* dissociation of RuBr(CO)3⁻ into Ru(CO)3 and Br⁻ in the gas phase: ωB97M-V//ωB97X-D3(BJ) (remark: not checked against measurements; unsure, as CCSD(T) disagrees) 0 K dissociation energy 2.47 eV
* gas-phase dissociation SnF4(NHMe2)⁻ → SnF4⁻ + HNMe2: ωB97M-V//ωB97X-D3(BJ) (remark: not checked against measurements) 0 K dissociation energy 0.43 eV
* loss of H⁺ from gas-phase SnH2(PH3)⁺ leaving neutral SnH(PH3): ωB97M-V//ωB97X-D3(BJ) (remark: not checked against measurements) 0 K dissociation energy 8.67 eV
* SiH(NiPr2)⁺ + H dissociation pathway of isolated SiH2(NiPr2)⁺: ωB97M-V//ωB97X-D3(BJ) (remark: not checked against measurements) 0 K dissociation energy 3.86 eV
* reaction HfCl2(NH3)⁺(g) → HfCl2(g) + NH3⁺(g): ωB97M-V//ωB97X-D3(BJ) (remark: not checked against measurements) 0 K dissociation energy 5.04 eV
* the gas-phase dissociation Rh(cod)⁺ → Rh + cod⁺, cod: 1,5-cyclooctadiene: ωB97M-V//ωB97X-D3(BJ) (remark: not checked against measurements; a ground state's spin is unsure; an atom's spin-orbit lowering may be too small) 0 K dissociation energy 5.33 eV
* the gas-phase dissociation CoS2⁺ (rearranged) → CoS⁺ + S: ωB97M-V//ωB97X-D3(BJ) (remark: not checked against measurements; a ground state's spin is unsure) 0 K dissociation energy 4.05 eV
* breakup of the free negative ion GeH2I2⁻ into GeHI2⁻ and H fragments: ωB97M-V//ωB97X-D3(BJ) (remark: not checked against measurements) 0 K dissociation energy 1.53 eV
* gas-phase dissociation HfMeCl3⁺ → HfMeCl2⁺ + Cl: ωB97M-V//ωB97X-D3(BJ) (remark: not checked against measurements) 0 K dissociation energy 2.86 eV
* gas-phase dissociation CF3CH2⁺ (rearranged) → CF3⁺ + CH2, parent molecule: 2,2,2-trifluoroethyl radical: ωB97M-V//ωB97X-D3(BJ) (remark: not checked against measurements) 0 K dissociation energy 4.69 eV
* the gas-phase dissociation Ti(OiPr)⁺ → Ti⁺ + OiPr: ωB97M-V//ωB97X-D3(BJ) (remark: not checked against measurements; unsure, as CCSD(T) disagrees) 0 K dissociation energy 4.56 eV
* gas-phase dissociation MoO2H2⁺ (rearranged) → MoO2H⁺ (rearranged) + H: ωB97M-V//ωB97X-D3(BJ) (remark: not checked against measurements; unsure, as CCSD(T) disagrees) 0 K dissociation energy 2.32 eV
* the gas-phase dissociation TeOF4⁻ → TeF4⁻ + O: ωB97M-V//ωB97X-D3(BJ) (remark: not checked against measurements; unsure, as CCSD(T) disagrees) 0 K dissociation energy 3.37 eV
* unimolecular decomposition WCl4(OH)⁻ → OH + WCl4⁻ in vacuum: ωB97M-V//ωB97X-D3(BJ) (remark: not checked against measurements) 0 K dissociation energy 4.43 eV
* gas-phase dissociation MoCp(NH2)2⁺ → MoCp(NH2)⁺ + NH2: ωB97M-V//ωB97X-D3(BJ) (remark: not checked against measurements; a ground state's spin is unsure) 0 K dissociation energy 3.20 eV
* breakup of the free negative ion ReOF5⁻ into ReF5⁻ and O fragments: ωB97M-V//ωB97X-D3(BJ) (remark: not checked against measurements; far from the other functionals) 0 K dissociation energy 5.90 eV
* reaction SnO(OH)2⁺(g) → SnO(OH)(g) + OH⁺(g): ωB97M-V//ωB97X-D3(BJ) (remark: not checked against measurements) 0 K dissociation energy 6.22 eV
* the gas-phase dissociation TaCl4(OiPr)⁺ → TaCl4⁺ + OiPr: ωB97M-V//ωB97X-D3(BJ) (remark: not checked against measurements) 0 K dissociation energy 1.74 eV
* the gas-phase dissociation Mo(NtBu)F2⁺ → Mo(NtBu)F⁺ + F: ωB97M-V//ωB97X-D3(BJ) (remark: not checked against measurements) 0 K dissociation energy 4.90 eV
* gas-phase dissociation Ge(NHMe)4⁺ → Ge(NHMe)3⁺ + NHMe: ωB97M-V//ωB97X-D3(BJ) (remark: not checked against measurements) 0 K dissociation energy 1.37 eV
* gas-phase dissociation AlH2(OEt)⁻ → AlH2⁻ + OEt: ωB97M-V//ωB97X-D3(BJ) (remark: not checked against measurements; a structure keeps a stray imaginary mode) 0 K dissociation energy 3.86 eV
* the gas-phase dissociation Ta(NEt)H3⁺ → TaH3⁺ + NEt: ωB97M-V//ωB97X-D3(BJ) (remark: not checked against measurements) 0 K dissociation energy 4.94 eV
* reaction MoH(CO)4⁺(g) → MoH(CO)3(g) + CO⁺(g): ωB97M-V//ωB97X-D3(BJ) (remark: not checked against measurements) 0 K dissociation energy 8.50 eV
* dissociation of SeBr4⁻ into SeBr3 and Br⁻ in the gas phase: ωB97M-V//ωB97X-D3(BJ) (remark: not checked against measurements) 0 K dissociation energy 1.60 eV